triclinic Mg₇InCu₂Ga₂ intermetallic in P1, middle impurity pair by PBEsol => mean density of states in a window of roughly ±0.4 eV centred on E_F 0.351 states/eV per atom